First-principles data

## Cu<sub>2</sub>Te in P4/nmm, No. 129
r2SCAN+rVV10+SOC results
energy of formation: 0.05 eV per atom
experiment: Cu2Te (phase not stated): formation enthalpy -10 kcal/mol (298 K)

## Zr<sub>4</sub>FeIr<sub>3</sub> in I4/mmm, No. 139
SevenNet-0 (machine-learned potential) results
energy of formation: -0.66 eV per atom